First-principles data

α-cristobalite SiO<sub>2</sub>(101) with a single-silanol density of 4.9 nm⁻², gain peak (mostly the O-H stretch of hydrogen-bonded OH bonded to Si; the higher in wavenumber of 2 such) in the infrared difference spectrum (after less before, reacting groups only, field normal to the surface, 20 cm-1 line width) of the step O-H* + Hf(OMe)4 → O-Hf(OMe)3* + MeOH, 1.6 nm² per periodic cell by r2SCAN+rVV10 (remark: such values missed their lab check in r2SCAN+rVV10; the product may have lower forms) -> band position (harmonic approximation) 3368 1/cm
(111) face of silicon with one hydrogen atom chemisorbed on each outermost atom, band of the bend of SiH bonded to three Si (6 modes per cell) at the reacting site after the step Si-H* + MoO2Cl2 → Si-MoO2Cl* + HCl, 1.2 nm² per periodic cell by DFT (PBEsol) (remark: the product may have lower forms) -> intensity-weighted mean harmonic frequency 591 1/cm
β-phase Si<sub>3</sub>N<sub>4</sub> (0001) surface with areal densities of 6.0 NH<sub>2</sub>/nm² and 6.0 NH/nm², band of the N-H stretch of hydrogen-bonded NH bonded to two Si (one mode per cell) at the reacting site after the step N-H* + SiMe3Cl → N-SiMe3* + HCl, 1.5 nm² per periodic cell by r2SCAN+rVV10 (remark: such values missed their lab check in r2SCAN+rVV10; the product may have lower forms) -> band position (harmonic approximation) 3272 1/cm, harmonic band position after H → D exchange 2390 1/cm
gaseous CrS3⁻, doublet, anion of: chromium trisulfide by ωB97X-D3(BJ) -> mode 1 harmonic frequency (6 modes sorted low to high) 112 1/cm, mode 2 harmonic frequency (6 modes sorted low to high) 161 1/cm, mode 3 harmonic frequency (6 modes sorted low to high) 162 1/cm, mode 4 harmonic frequency (6 modes sorted low to high) 406 1/cm, mode 5 harmonic frequency (6 modes sorted low to high) 535 1/cm, mode 6 harmonic frequency (6 modes sorted low to high) 535 1/cm
hydroxylated MgO(111), with 13.1 bridging OH per nm², band of the O-H stretch of weakly hydrogen-bonded OH bonded to three Mg (3 modes per cell) at the reacting site after the step O-H* + SiMe3(NMe2) → O-SiMe3* + HNMe2, 0.9 nm² per periodic cell by rev-vdW-DF2 (remark: such values missed their lab check in r2SCAN+rVV10; the product may have lower forms) -> intensity-weighted mean harmonic frequency 3814 1/cm
fluorinated α-Al2O3(0001), with 5.1 terminal F and 5.1 bridging F per nm², band of the Al-F stretch of F bonded to Al (mixed with the motion of the slab's own bonds; 7 modes per cell), 1.4 nm² per periodic cell by r2SCAN+rVV10 (remark: such values missed their lab check in r2SCAN+rVV10) -> intensity-weighted mean harmonic frequency 945 1/cm
gaseous InBr2⁻, singlet, anion of: indium dibromide by ωB97X-D3(BJ) -> mode 1 harmonic frequency (3 modes sorted low to high) 58 1/cm, mode 2 harmonic frequency (3 modes sorted low to high) 168 1/cm, mode 3 harmonic frequency (3 modes sorted low to high) 182 1/cm
zinc-blende InP in F-43m, N on P's site next to a vacancy of P, charge +3, Cs symmetry, local vibrational mode: the 3rd highest of 3 by RPBE at r2SCAN's lattice -> harmonic wavenumber for a supercell of 64 lattice sites with single-k-point sampling 382 1/cm
GaInO<sub>4</sub>Zn in #10, nitrogen replacing oxygen adjacent to silicon replacing gallium, Ga and Zn ordered in rows, charge 0, C1 symmetry, local vibrational mode: the 3rd highest of 4, mainly a stretch of O-Si by DFT (r2SCAN) (remark: its lab check passed, but had no case like this) -> harmonic wavenumber ν̃ 795 1/cm, harmonic vibrational frequency with silicon-30 substituted for the defect's silicon-28 atom 790 1/cm, harmonic frequency ω with nitrogen-15 substituted for the defect's nitrogen-14 atom 794 1/cm, ω<sub>harm</sub> (¹⁶O→¹⁸O, one O at 1.69 Å from defect Si) 760 1/cm
gaseous CHFBr⁻, singlet, anion of: bromofluoromethyl radical by ωB97X-D3(BJ) -> mode 1 harmonic frequency (6 modes sorted low to high) 203 1/cm, mode 2 harmonic frequency (6 modes sorted low to high) 420 1/cm, mode 3 harmonic frequency (6 modes sorted low to high) 886 1/cm, mode 4 harmonic frequency (6 modes sorted low to high) 1033 1/cm, mode 5 harmonic frequency (6 modes sorted low to high) 1339 1/cm, mode 6 harmonic frequency (6 modes sorted low to high) 2874 1/cm
gaseous ReO2Br⁻, doublet, anion of: bromodioxorhenium by ωB97X-D3(BJ) -> mode 1 harmonic frequency (6 modes sorted low to high) 132 1/cm, mode 2 harmonic frequency (6 modes sorted low to high) 161 1/cm, mode 3 harmonic frequency (6 modes sorted low to high) 222 1/cm, mode 4 harmonic frequency (6 modes sorted low to high) 320 1/cm, mode 5 harmonic frequency (6 modes sorted low to high) 940 1/cm, mode 6 harmonic frequency (6 modes sorted low to high) 1033 1/cm
gaseous TiFCl⁻, doublet, anion of: chlorofluorotitanium by ωB97X-D3(BJ) (remark: a ground state's spin is unsure) -> mode 1 harmonic frequency (4 modes sorted low to high) 32 1/cm, mode 2 harmonic frequency (4 modes sorted low to high) 43 1/cm, mode 3 harmonic frequency (4 modes sorted low to high) 322 1/cm, mode 4 harmonic frequency (4 modes sorted low to high) 594 1/cm
hydroxylated (-111) surface of monoclinic HfO<sub>2</sub> with 2.3 terminal OH/nm² and 2.3 bridging OH/nm², band of the torsion of OH bonded to Hf (the lower in wavenumber of 2 such; one mode per cell) at the reacting site after the step O-H* + HfI4 → O-HfI3* + HI, 1.3 nm² per periodic cell by rev-vdW-DF2 (remark: such values missed their lab check in r2SCAN+rVV10; the product may have lower forms; less sure, as it couples to atoms that were held) -> band position (harmonic approximation) 460 1/cm
AlN, hydrogen interstitial adjacent to a nitrogen interstitial, charge -2, Cs symmetry, local vibrational mode: the 4th highest of 4 by DFT (r2SCAN) -> harmonic wavenumber ν̃ 1026 1/cm, harmonic frequency ω with nitrogen-15 substituted for the defect's nitrogen-14 atom 1012 1/cm, harmonic LVM frequency (¹⁵N instead of ¹⁴N on one atom 1.55 Å away from the defect nitrogen) 1013 1/cm
GaN(0001) covered by 3/4 ML NH<sub>2</sub> + 1/4 ML NH<sub>3</sub> at Ga atop sites, band of the N-H stretch of hydrogen-bonded NH2 bonded to Ga (3 modes per cell), 1.0 nm² per periodic cell by DFT (PBEsol) (remark: the slab has an unscreened polarization field) -> intensity-weighted mean harmonic frequency 3165 1/cm
Ge, substitutional silicon impurity adjacent to a hydrogen interstitial, at the measured lattice, charge -1, C3v symmetry, local vibrational mode: the highest of 3, mainly a stretch of Si-H by RPBE (remark: the cell may be too small; rough, as the stretch pulls hard on its neighbours) -> harmonic wavenumber for a supercell of 64 lattice sites with single-k-point sampling 1632 1/cm
clean Si0.5Ge0.5(001)-2×1, band of the symmetric Ge-H stretch of GeH3 bonded to Si (one mode per cell) at the reacting site after the step GeH4(g) → GeH3* + H* (at the two atoms of one dimer (bare Si and bare Si)), 2.5 nm² per periodic cell by rev-vdW-DF2 (remark: the product may have lower forms) -> band position (harmonic approximation) 2028 1/cm
gaseous BCl3⁺, doublet, cation of: boron trichloride by ωB97X-D3(BJ) -> mode 1 harmonic frequency (6 modes sorted low to high) 230 1/cm, mode 2 harmonic frequency (6 modes sorted low to high) 241 1/cm, mode 3 harmonic frequency (6 modes sorted low to high) 384 1/cm, mode 4 harmonic frequency (6 modes sorted low to high) 489 1/cm, mode 5 harmonic frequency (6 modes sorted low to high) 680 1/cm, mode 6 harmonic frequency (6 modes sorted low to high) 1173 1/cm
bixbyite In2O3 in Ia-3, interstitial N, charge +3, C2 symmetry, local vibrational mode: the highest of 3 by HSE06 at r2SCAN's lattice (remark: its lab check passed, but had no case like this) -> harmonic wavenumber ν̃ 1385 1/cm
hydroxylated w-ZnO(0001) with a bridging OH density of 5.6 nm⁻², band of the Mo-O stretch of OH bonded to Mo and Zn (mixed with the skeletal bend at Zn bonded to four O; bend of OH bonded to three Zn; one mode per cell) at the reacting site after the step O-H* + MoO2Cl2 → O-MoO2Cl* + HCl, 1.1 nm² per periodic cell by DFT (PBEsol) (remark: such values missed their lab check in r2SCAN+rVV10; the slab has an unscreened polarization field; the product may have lower forms) -> band position (harmonic approximation) 471 1/cm
clean Ru(0001) surface, band of the symmetric C-H stretch of CH3 bonded to Si (one mode per cell) at the reacting site before the step Cl* + SiMe3* → SiMe3Cl (earlier: SiMe3Cl dissociates at its bond to Cl), 1.0 nm² per periodic cell by DFT (PBEsol) (remark: such values missed their lab check in r2SCAN+rVV10) -> band position (harmonic approximation) 2934 1/cm
gaseous GaHBr2⁺, doublet, cation of: dibromohydridogallium by ωB97X-D3(BJ) -> mode 1 harmonic frequency (6 modes sorted low to high) 139 1/cm, mode 2 harmonic frequency (6 modes sorted low to high) 217 1/cm, mode 3 harmonic frequency (6 modes sorted low to high) 328 1/cm, mode 4 harmonic frequency (6 modes sorted low to high) 440 1/cm, mode 5 harmonic frequency (6 modes sorted low to high) 478 1/cm, mode 6 harmonic frequency (6 modes sorted low to high) 2178 1/cm
ordered Hf<sub>0.5</sub>Zr<sub>0.5</sub>O<sub>2</sub> in #7, hydrogen interstitial adjacent to an oxygen interstitial, polar orthorhombic phase, Hf and Zr in alternate (001) planes, charge -1, at a 3-fold site of O, C1 symmetry, local vibrational mode: the highest of 3 found about its light atoms, mainly a stretch of O-H by PBEsol at r2SCAN's lattice (remark: further local modes may be missing; rough, as the stretch pulls hard on its neighbours) -> harmonic wavenumber ν̃ 2949 1/cm
gaseous TaOF⁻, doublet, anion of: fluorooxotantalum by ωB97X-D3(BJ) -> mode 1 harmonic frequency (3 modes sorted low to high) 142 1/cm, mode 2 harmonic frequency (3 modes sorted low to high) 557 1/cm, mode 3 harmonic frequency (3 modes sorted low to high) 957 1/cm